First-principles data

## P substituting for Ti at the (113) twin boundary in C54 TiSi2, one solute atom per 0.72 nm², with a the shortest axis and c the longest
DFT-PBEsol results
remark: not checked against measurements; the solute relaxes over 1 Å off that site
solute segregation energy to the energetically preferred site from a substitutional site in bulk TiSi2 (negative if bound): -2.39 eV

## HfO2 (hafnia) (Pca21), substitutional Cr on the Hf site
r2SCAN with HSE06 band edges results
remark: a charge may not be stable; the carriers may be the host's own; a further charge may be stable; this method missed its lab check
lowest value of q among the stable charge states: -4 e

## interstitial H at the coincidence interface of tetragonal MoSi2(110) with N-terminated TiN(111), one solute atom per 0.71 nm², matched at 4:9 surface cells, rotated by 0.1°, TiN strained by 0.9% and 0.6%
DFT-PBEsol results
remark: not checked against measurements; an idealized interface, with no sites tried inside the TiN
lowest segregation energy relative to an interstitial site in bulk MoSi2 (negative = favored): -1.37 eV

## NiSi2 (nickel disilicide) (Fm-3m), Ni self-interstitial
RPBE results
remark: not checked against measurements; which defect holds an off-stoichiometry is unsure
effective energy of formation of the defect at 300 °C, stoichiometric crystal: 2.19 eV

## unimolecular decomposition ScCl2I⁻ → I + ScCl2⁻ in vacuum
ωB97M-V//ωB97X-D3(BJ) results
remark: not checked against measurements
energy of dissociation at 0 K: 4.06 eV

## interstitial O at the Σ7 (321)[-111] symmetric tilt grain boundary in bcc W, coverage of 1 O per 0.38 nm² of grain boundary, strained in tension perpendicular to the boundary at 0 K without Poisson contraction, 60-site bicrystal supercell with a smallest lateral dimension of 5.5 Å and boundaries separated by 13 Å
DFT-r2SCAN results
remark: not checked against measurements
change in ideal tensile strength relative to the clean grain boundary: -13.9 %

## the gas-phase dissociative ionization e⁻ + RuCl4 → RuCl3 + Cl⁺ + 2 e⁻
CCSD(T)//ωB97X-D3(BJ) results
remark: not checked against measurements; a ground state's spin is unsure
thermodynamic threshold energy at 0 K: 15.30 eV

## Ta(CH3)2Cl2* → Ta(CH3)Cl2* + CH3* on Si-terminated TaSi2(10-12)
harmonic transition-state theory on optB88-vdW//rev-vdW-DF2 results
remark: the same calculation in rev-vdW-DF2 missed its lab check on barriers; the surface itself rearranges; the saddle has no imaginary mode on a rigid slab; the saddle is mainly another motion than the bond's breaking
log10 k_fwd (s⁻¹) at 200 °C: 10.3
log10 k_fwd (s⁻¹) at 300 °C: 10.7
log10 k_fwd (s⁻¹) at 400 °C: 11.0
base-10 logarithm of the per-site reverse rate constant in s⁻¹ at 300 °C and unit coverages: -0.1

## Nb (Im-3m), S on Nb's site
DFT-r2SCAN results
point-defect relaxation volume from a 216-site supercell calculation: -4.9 Å3
nearest defect atom–Nb distance: 2.50 angstrom
off-centre displacement of the S defect atom from its site: 0.54 angstrom
net atomic charge of the S defect atom from Bader analysis: -1.31 e

## bare (111)-oriented iridium surface, Al atom (in CH3Al; bonded to C, and to 3 Ir of the surface) of reacted AlHMe2 (split into CH3Al (on Ir), H (on Ir) and CH3 (on Ir)), coverage 0.98 × 10¹⁴ cm⁻²
RPBE ΔSCF on r2SCAN+rVV10 geometries results
remark: not checked against measurements; other products may be lower
core-level Al 2p3/2 binding-energy shift (relative to Al bonded to H and 2 C in gaseous AlHMe2, after adding the adsorbate-free surface's work function): -1.99 eV

## partially Cl-substituted Si(110):H (one H per top Si atom, 2.4 H nm⁻² exchanged for Cl), 1.25 nm² supercell
r2SCAN+rVV10 results
remark: this method missed its lab check on level shifts
Ev of the slab's upper half relative to E_vac: -5.29 eV
CBM of the slab's upper half vs. vacuum: -4.07 eV

## an O vacancy with added NH near the interface of amorphous Al2O3 on amorphous InGaZnO4, 2.0 Å into the amorphous Al2O3 from interface 1
HISS results
remark: one site in one model; a lower structure may be missing; includes a wider rearrangement of the stack; not checked against measurements
passivation reaction energy (negative if exothermic) exchanging atoms with N2 molecules and H2 molecules, Fermi level at mid-gap of amorphous InGaZnO4: 0.51 eV
passivation energy, NH3 in and H2 out, exothermic < 0, Fermi level at amorphous InGaZnO4 mid-gap: 1.74 eV

## C in an interstitial site at the commensurate CoAl(110)/3C-SiC(111) interface with Si termination on the SiC side, 1 solute per 0.90 nm², 8:11 surface unit cell match, twist angle 12.4°, SiC strain 3.1% and -3.3%
DFT-PBEsol results
remark: the same calculation in r2SCAN missed its lab check; an idealized interface, with no sites tried inside the SiC; the host has moments that may be an artifact; the interface was relaxed in a higher electronic state
solute-induced change in the work of separation per solute atom in the Rice-Wang model, solute on the CoAl side after fracture (negative = embrittling): -0.56 eV

## bare Mo(110), C atom (in C6H5S; bonded to H and 2 C, and to 2 Mo of the surface) of reacted PhSH (split into C6H5S (on Mo) and H (on Mo)), coverage 0.89 per nm²
RPBE ΔSCF on r2SCAN+rVV10 geometries results
remark: not checked against measurements; other products may be lower
core-level C 1s binding-energy shift (relative to C bonded to H and 2 C in gaseous PhSH, 1.39 and 1.39 Å from its heavy neighbours, after adding the adsorbate-free surface's work function): -1.01 eV

## gas-phase reaction Ir(MeCp)(CO)2 → Ir(MeCp)(CO) + CO
CCSD(T)//PBE0-D3(BJ) results
remark: not checked against measurements; a ground state's spin is unsure
BDE_298: 282.8 kJ/mol

## the gas-phase dissociative ionization e⁻ + SiFBr → SiBr + F⁺ + 2 e⁻
B2GP-PLYP-D3(BJ)//ωB97X-D3(BJ) results
remark: not checked against measurements
thermodynamic threshold energy at 0 K: 23.57 eV

## BOC(CH3)(CHC(CH3)(O)) surface species on Cu(111)
optB88-vdW//rev-vdW-DF2 results
remark: the same calculation in rev-vdW-DF2 missed its lab check
formation energy referenced to gas-phase BH3, H2O, CH4 and H2: 3.99 eV

## amorphous Al2O3 surface with an OH density of 7.2 nm⁻², reaction [C2F3O2]* + MoO2Cl2 → Cl* + [C2F3O2]MoO2Cl* at a full inhibitor layer of CF3COOH (bound by CF3COOH + OH* → C2O2F3* + H2O; 3.6 per nm²), surface cell area 1.11 nm²
ωB97M-V//r2SCAN+rVV10 results
remark: not checked against measurements; a chelated product may be lower; one patch of a glass that a learned potential made; other bonds change too; the slab has a lower form
energy of the adsorbed products relative to the separated reactants: 0.23 eV

## Rh (rhodium metal) (Fm-3m), B step (close-packed, with a triangular microfacet) on the (111) surface, single-layer height, without reconstruction
DFT-PBEsol results
remark: not checked against measurements; not resolved from the numerical error
A in the step energy per length β(w) = β0 + A/w² (w = terrace width): 191 meV Å

## CH3O adsorbate on Al3Ta(110), Al-terminated
rev-vdW-DF2 results
net Bader charge of the adsorbate: -0.97 e
Δφ on adsorption at 1.4 nm² per adsorbate: -0.19 eV
maximum harmonic vibrational wavenumber of the adsorbate: 3007 cm⁻¹

## zinc-blende gallium arsenide, substitutional O on the As site, charge state +1
DFT-HSE06 results
smallest eigenvalue of the on-site force-constant matrix of O: 4.1 eV/Å²
on-site force constant of O along the intermediate principal axis: 10.3 eV/Å²
maximum principal value of the onsite force-constant tensor Φii of the oxygen atom: 10.3 eV/Å²

## amorphous Ga2O3, Ga atom (bonded to 4 O; 2.63 Å from the defect) at an O vacancy holding two H (charge +2; as one H on metal and a hydroxyl; the missing O was bonded to 3 Ga; nearest metals Ga at 1.8 Å, Ga at 1.9 Å, Ga at 2.2 Å, Ga at 2.8 Å and Ga at 2.9 Å)
HSE06 on r2SCAN geometries results
remark: such values missed their lab check; a learned potential made the glass
⁷¹Ga NMR quadrupolar coupling parameter C_Q: 28.8 MHz

## alpha-gallium nitride, substitutional Ca on the Ga site, lowest-energy configuration for each charge state
HSEsol results
remark: not checked against measurements
lowest eigenvalue of the elastic dipole tensor in charge state 0 (positive for lattice expansion): 12.1 eV
median of the three elastic dipole tensor eigenvalues for the defect with charge 0 (positive when the crystal tends to expand): 15.2 eV
maximum eigenvalue of the elastic dipole tensor Pij for q = 0 (positive = expansive): 15.3 eV

## isolated Ru atom on defective free-standing ML 1T-PtSe2 (one V_Se, upper Se sublayer), adsorption site on approach from below
r2SCAN+rVV10 results
remark: the spin state depends on the k-mesh
Hirshfeld atomic spin moment, Ru: 2.46 Bohr magnetons
total magnetisation: 4 Bohr magnetons

## reaction Hf(N(CH3)2)N* + H* → HfN* + HN(CH3)2* on Hf/N-terminated HfN(100)
optB88-vdW//rev-vdW-DF2 results
remark: the same calculation in rev-vdW-DF2 missed its lab check; the program warned about an electronic state; the saddle is only one stage's, and another may be higher; DFT didn't follow the whole path
activation energy relative to the separately adsorbed reactants: 1.88 eV

## monolayer WS2 on a polar monolayer of CuInP2S6, 2×2 on 1×1 cells, the polar layer strained to fit, the polar layer's dipole towards WS2, which lies on its side with the Cu
r2SCAN+rVV10 results
remark: not checked against measurements
interlayer adhesion energy: 17.13 meV Å⁻²
d_int (distance between the layers' facing atomic planes): 3.310 angstrom
change in electrostatic potential from the vacuum below to the vacuum above: 0.491 V
electron transfer to WS2 from the polar layer: 1.06 ×10¹² cm⁻²

## the gas-phase abstraction Ni(tmeda)Cl2 + SiH3 → Ni(tmeda)Cl + SiH3Cl, tmeda: tetramethylethylenediamine
transition-state theory with Eckart tunneling on ωB97M-V//ωB97X-D3(BJ) (ωB97X-V for some structures) results
remark: not checked against measurements; in ωB97M-V at 300 °C it's limited by collisions, so only an upper bound; overstated, as the saddle lies below the reactants
base-10 logarithm of the high-pressure-limit probability of reaction per collision at 100 °C: 0.0
base-10 logarithm of the high-pressure-limit probability of reaction per collision at 200 °C: 0.0
base-10 logarithm of the high-pressure-limit probability of reaction per collision at 300 °C: 0.0
base-10 logarithm of the high-pressure-limit probability of reaction per collision at 400 °C: 0.0

## L12 Ir3Ta
RPBE results
remark: not checked against measurements
squared intraband plasma frequency in energy units, ħ²ω_p²: 26.6 eV²

## InN(11-20) clean surface, reaction Ge (adatom) + In (top layer) → Ge (top layer) + In (adatom) (incorporation of an adatom), 1.40 nm² supercell
RPBE//r2SCAN+rVV10 results
remark: not checked against measurements
ΔE of incorporation (negative = energetically favorable): -1.44 eV

## Cu substituting for Al at the Σ5 (310)[001] symmetric tilt grain boundary in CsCl-type RhAl, one solute atom per 0.84 nm²
RPBE results
remark: not checked against measurements
Rice-Wang strengthening energy per solute atom (positive = strengthening, negative = embrittling), solute in its most stable site on either fracture surface: 0.39 eV

## amorphous InGaZnO4, In atom (with a share of the trapped electrons; neighbours O at 2.15, 2.17, 2.27 and 2.35 Å; nearest metal Zn at 2.69 Å; 3.96 Å from the defect) at interstitial H (charge -1; as a hydroxyl; nearest metals Ga at 2.3 Å, Ga at 2.4 Å, Ga at 2.7 Å, Zn at 2.7 Å and Zn at 2.7 Å)
LAK ΔSCF on r2SCAN geometries results
remark: not checked against measurements; a learned potential made the glass; the structure isn't a minimum in HSE06; it may ionize in a larger cell; metals trap two of the electrons, and in HSE06 such forms are almost never as stable as charge +1; includes a lasting rearrangement of the glass; without the cell's charged background, about 0.2 eV higher per unit of positive charge
XPS chemical shift ΔEb of the In 3d level relative to its mean in the defect-free film: -0.38 eV

## W2N (ditungsten nitride) (I41/amd)
DFT-r2SCAN results
lattice parameter a: 4.288 angstrom
cell length c: 7.860 angstrom